Cd3BeTe4 (space group P-43m), Te antisite on the Cd site (Te_{Cd}), growth conditions giving the lowest defect formation energy by r²SCAN+rVV10 with HSE06 band edges (remark: further charges may be stable) -> formation energy with Fermi level in mid gap 1.42 eV